Simulation summary

orthorhombic Co4HfNbSi4 in Cmmm by MACE-MPA-0 (machine-learned potential) → lowest zone-center optical phonon frequency (negative if imaginary) 80.48 cm-1
orthorhombic BaSrPdAg in Amm2, -1% isotropic strain within the (001) plane by PET-OMat-S (machine-learned potential) → lowest zone-center optical phonon frequency (negative if imaginary) 61.60 cm-1